An O atom (bonded to 3 Ga; 3.95 Å from the defect) at an O vacancy holding one H (charge +1; as H on metal; the missing O was bonded to 1 In and 2 Zn; nearest metals Zn at 2.0 Å, In at 2.1 Å, Zn at 2.3 Å, Ga at 2.8 Å and Ga at 3.0 Å) in amorphous InGaZnO4 was studied in LAK on r2SCAN geometries (remark: such values missed their lab check; a learned potential made the glass), where its C_Q(¹⁷O) equals 4.87 MHz.